Calculated properties

Task: estimate the Stillinger-Weber (force field) result for Cd₄S₃Se₂Zn (space group #1).
Answer: compression modulus 62 GPa

Task: estimate the PBEsol result for AsHLi₂Sr (space group #63).
Answer: compression modulus 40 GPa

Task: estimate the PBEsol result for C₂Si₁₁Sn₃ (space group #156).
Answer: compression modulus 88 GPa

Task: estimate the PBEsol result for CaIrZn2 (space group Cmcm).
Answer: compression modulus 52 GPa

Q: What does PET-MAD-S 1.6 (machine-learned potential) give for Ti₄Zr (space group #87)?
A: The compression modulus is 78 GPa.

Task: estimate the MACE-MPA-0 (machine-learned potential) result for GeMnSc (space group #62) (remark: not the ground state).
Answer: compression modulus 88 GPa

Q: What does PET-OMat-S (machine-learned potential) give for Bi₄Mg₂Ni₄TiZr (space group #82)?
A: The compression modulus is 91 GPa.

Q: What does MACE-MPA-0 (machine-learned potential) give for CaIrO₄ (space group #14)?
A: The compression modulus is 106 GPa.

Q: What does PBEsol give for La3Ga3Ge (space group Imm2)?
A: The compression modulus is 62 GPa.

Q: What does PBEsol give for Ca2ZrPt3Ge4 (space group P-4m2)?
A: The compression modulus is 112 GPa.

Q: What does PBEsol give for AlCl₆Cs₂Li (space group #164)?
A: The compression modulus is 14 GPa.

Q: What does PET-MAD-S 1.6 (machine-learned potential) give for FrNa₂S₄Sb (space group #121)?
A: The compression modulus is 23 GPa.